Within ωB97M-V//ωB97X-D3(BJ), the gas-phase dissociative electron attachment e⁻ + WO2(NEt2)2 → WO(NEt2)2⁻ + O (remark: not checked against measurements) is found to have a minimum energy thermochemically required for the reaction at 0 K of 6.73 eV. the gas-phase dissociative electron attachment e⁻ + TiCl3(dmae) → TiCl3 + dmae⁻ (dmae: 2-dimethylaminoethoxo) was studied in PBE0-D3(BJ)//ωB97X-D3(BJ) (remark: not checked against measurements), where its minimum energy thermochemically required for the reaction at 0 K equals 2.61 eV.